Within r²SCAN+D3(BJ), VTiNbS$_6$ (space group #8) is found to have a N(E) within ~0.2 eV of E$_F$ of 0.192 states/eV per atom, a spin polarization near the Fermi level of 59.86 % and a largest atomic spin magnetic moment of 1.242 Bohr magnetons.

Pb$_2$KCuS$_2$F$_2$ (space group #115) was studied in r²SCAN (remark: doubtful), where its hole eff. mass (directional harmonic avg.) equals 1.313 m0.

Pb$_4$SSe$_2$Te (space group #66) was studied in HSE06 (remark: doubtful: it includes the strain energy of another functional's geometry), where its ΔE vs. I-4m2 order equals -8.492 meV per atom.

Within PET-OMat-S (machine-learned potential), Na$_2$ZnSnTe$_4$ (space group #82) is found to have a C44 of 10.78 GPa, a ν$_{VRH}$ of 0.344, a polycrystalline P-wave velocity of 2.675 km s⁻¹, a speed of sound (shear waves, polycrystal) of 1.304 km s⁻¹ and a Debye temperature from elastic constants of 130.6 K.